Calculations on MoCl5 adsorbed on a full inhibitor layer of (dimethylamino)trimethylsilane (bound by SiMe3(NMe2) + H* → SiC3H9* + C2H7N; 0.7 per nm²) on SiOCH model surface of methylated a-SiO2 (2.8 Si-CH3/nm², 1.4 OH/nm²) (1.45 nm² slab cell, gas phase at 10 Pa) with transition-state theory on HSE06-D3(BJ)//r2SCAN+rVV10 (remark: not checked against measurements; one patch of a glass that a learned potential made; the slab may have a lower form; with estimated vibrations) yield a log10 of the equilibrium fractional coverage by the intact molecule at 400 °C, ignoring reactions of -7.9.